Simulation summary

Crystal & System & Theory & Remark & Result \\
\hline
amorphous ternary oxide containing indium and gallium in a mole ratio of 3 to 1 & In atom (neighbours O at 2.05, 2.06, 2.11 and 2.23 Å; H at 2.10 Å; nearest metal In at 3.30 Å; 2.1 Å from the defect) at an O vacancy holding two H (charge +2; as one H on metal and a hydroxyl; the missing O was bonded to 4 In; nearest metals In at 2.2 Å, In at 2.2 Å, In at 2.2 Å, In at 2.7 Å and In at 3.8 Å) & HSE06 on r²SCAN geometries & such values missed their lab check, which had only other elements; a learned potential made the glass & nuclear quadrupole interaction constant C_Q(¹¹⁵In) 179 MHz; η (EFG) 0.70 \\
amorphous phase of In-Ga-Zn-O with 3:1:1 cation stoichiometry & In atom (bonded to 5 O at 2.08 to 2.16 Å), no defects, quench #8 & HSE06 on r²SCAN geometries & such values missed their lab check, which had only other elements; a learned potential made the glass & nuclear quadrupole interaction constant C_Q(¹¹⁵In) 219 MHz \\
amorphous phase of In-Ga-Zn-O with 4:1:1 cation stoichiometry & In atom (bonded to 5 O; 2.98 Å from the defect) at interstitial H (charge -1; as a hydroxyl; nearest metals In at 2.6 Å, In at 2.7 Å, In at 2.7 Å, In at 3.0 Å and In at 3.1 Å) & r2SCAN & such values missed their lab check, which had only other elements; a learned potential made the glass; it may ionize in a larger cell; metals trap two of the electrons, and in HSE06 such forms are almost never as stable as charge +1 & nuclear quadrupole interaction constant C_Q(¹¹⁵In) -174 MHz; η (EFG) 0.66 \\
amorphous ternary oxide containing indium and gallium in a mole ratio of 1 to 1 & In atom (bonded to 5 O at 2.06 to 2.35 Å), no defects, quench #5 & HSE06 on r²SCAN geometries & such values missed their lab check, which had only other elements; a learned potential made the glass & nuclear quadrupole interaction constant C_Q(¹¹⁵In) 148 MHz \\
amorphous In-Ga oxide (In:Ga = 1:2) & In atom (bonded to 7 O at 2.14 to 2.43 Å), defect-free, quenched sample 3 & HSE06 on r²SCAN geometries & such values missed their lab check, which had only other elements; a learned potential made the glass; the sign means little, as η is near 1 & nuclear quadrupole interaction constant C_Q(¹¹⁵In) 113 MHz \\
amorphous ternary oxide containing indium and zinc in a mole ratio of 2 to 1 & In atom (bonded to 6 O; 2.81 Å from the defect) at an O vacancy holding two H (charge +2; as one H on metal and a hydroxyl; the missing O was bonded to 1 In and 2 Zn; nearest metals Zn at 1.7 Å, In at 2.1 Å, Zn at 2.5 Å, In at 3.4 Å and In at 3.5 Å) & r2SCAN & such values missed their lab check, which had only other elements; a learned potential made the glass & nuclear quadrupole interaction constant C_Q(¹¹⁵In) 169 MHz; η (EFG) 0.75 \\
amorphous ternary oxide containing indium and zinc in a mole ratio of 5 to 1 & In atom (with a share of the trapped electrons; neighbours O at 2.04, 2.12 and 2.29 Å; nearest metal In at 3.03 Å; 1.57 Å from the defect) at an O vacancy (charge 0; the missing O was bonded to 3 In; nearest metals In at 1.6 Å, In at 1.9 Å, In at 2.1 Å, In at 3.6 Å and In at 3.6 Å) & LAK on r²SCAN geometries & such values missed their lab check, which had only other elements; a learned potential made the glass; the sign means little, as η is near 1 & nuclear quadrupole interaction constant C_Q(¹¹⁵In) -343 MHz; η (EFG) 0.89 \\
amorphous In-Ga-Zn oxide (In:Ga:Zn = 3:2:1) & In atom (bonded to 5 O; 2.69 Å from the defect) at an O vacancy (charge +2; the missing O was bonded to 4 In; nearest metals In at 2.3 Å, In at 2.4 Å, In at 2.6 Å, In at 2.7 Å and Ga at 3.3 Å) & r2SCAN & such values missed their lab check, which had only other elements; a learned potential made the glass; the structure isn't a minimum in HSE06; the sign means little, as η is near 1 & nuclear quadrupole interaction constant C_Q(¹¹⁵In) -278 MHz; η (EFG) 0.97 \\
amorphous InGaZnO4 & In atom (with a share of the trapped electrons; neighbours O at 2.16, 2.18, 2.43 and 2.59 Å; nearest metal Ga at 2.75 Å; 1.73 Å from the defect) at an O vacancy with one H 4.0 Å away (charge -1; as H on metal; the missing O was bonded to 1 In, 1 Ga and 1 Zn; the metals nearest to the vacant site are Ga at 1.4 Å, In at 1.7 Å, Zn at 2.2 Å, Zn at 3.3 Å and In at 3.5 Å) & HSE06 on r²SCAN geometries & such values missed their lab check, which had only other elements; a learned potential made the glass; metals trap two of the electrons, and in HSE06 such forms are almost never as stable as charge +1 & nuclear quadrupole interaction constant C_Q(¹¹⁵In) -355 MHz; η (EFG) 0.70 \\
amorphous ternary oxide containing indium and gallium in a mole ratio of 2 to 1 & In atom (bonded to 5 O; to 6 O without the defect; 3.96 Å from the defect) at an O vacancy (charge +2; the missing O was bonded to 2 In and 1 Ga; nearest metals In at 2.2 Å, In at 2.2 Å, Ga at 2.9 Å, In at 3.1 Å and Ga at 3.2 Å) & LAK on r²SCAN geometries & such values missed their lab check, which had only other elements; a learned potential made the glass & nuclear quadrupole interaction constant C_Q(¹¹⁵In) 247 MHz \\
amorphous In$_{2}$O$_{3}$ & In atom (bonded to 5 O; 2.82 Å from the defect) at an O vacancy with one H 3.3 Å away (charge -1; as H on metal; the missing O was bonded to 3 In; the metals nearest to the vacant site are In at 1.4 Å, In at 1.9 Å, In at 2.3 Å, In at 3.1 Å and In at 3.8 Å) & HSE06 on r²SCAN geometries & such values missed their lab check, which had only other elements; a learned potential made the glass; metals trap two of the electrons, and in HSE06 such forms are almost never as stable as charge +1 & nuclear quadrupole interaction constant C_Q(¹¹⁵In) 272 MHz \\
amorphous phase of In-Ga-Zn-O with 10:1:1 cation stoichiometry & In atom (bonded to 6 O; 2.14 Å from the defect) at an O vacancy (charge 0; the missing O was bonded to 3 In; nearest metals In at 2.1 Å, In at 2.2 Å, In at 2.8 Å, In at 3.6 Å and In at 3.6 Å) & LAK on r²SCAN geometries & such values missed their lab check, which had only other elements; a learned potential made the glass; it may ionize in a larger cell; includes a lasting rearrangement of the glass & nuclear quadrupole interaction constant C_Q(¹¹⁵In) -255 MHz \\
amorphous phase of In-Ga-Zn-O with 2:3:1 cation stoichiometry & In atom (bonded to 6 O at 2.06 to 2.37 Å), no defects, quench #3 & r2SCAN & such values missed their lab check, which had only other elements; a learned potential made the glass; the sign means little, as η is near 1 & nuclear quadrupole interaction constant C_Q(¹¹⁵In) -208 MHz; η (EFG) 0.99 \\
amorphous ternary oxide containing indium and zinc in a mole ratio of 1 to 2 & In atom (bonded to 6 O; 3.75 Å from the defect) at interstitial H (charge -1; as H on metal; nearest metals Zn at 1.6 Å, In at 1.8 Å, Zn at 2.4 Å, Zn at 2.9 Å and Zn at 3.1 Å) & LAK on r²SCAN geometries & such values missed their lab check, which had only other elements; a learned potential made the glass; usually not the lowest form at this charge; the sign means little, as η is near 1 & nuclear quadrupole interaction constant C_Q(¹¹⁵In) 122 MHz \\
amorphous ternary oxide containing indium and zinc in a mole ratio of 1 to 1 & In atom (bonded to 5 O; to 6 O without the defect; 2.79 Å from the defect) at an O vacancy holding one H (charge +1; as H on metal; the missing O was bonded to 3 In and 1 Zn; nearest metals Zn at 1.8 Å, In at 2.2 Å, In at 2.3 Å, In at 2.8 Å and In at 2.9 Å) & HSE06 on r²SCAN geometries & such values missed their lab check, which had only other elements; a learned potential made the glass & nuclear quadrupole interaction constant C_Q(¹¹⁵In) 180 MHz \\
amorphous In-Zn oxide (In:Zn = 1:5) & In atom (bonded to 6 O; to 5 O without the defect; 3.38 Å from the defect) at an O vacancy (charge 0; the missing O was bonded to 1 In and 3 Zn; nearest metals Zn at 1.3 Å, Zn at 1.5 Å, Zn at 2.1 Å, In at 2.6 Å and In at 3.4 Å) & HSE06 on r²SCAN geometries & such values missed their lab check, which had only other elements; a learned potential made the glass; includes a lasting rearrangement of the glass & nuclear quadrupole interaction constant C_Q(¹¹⁵In) -116 MHz \\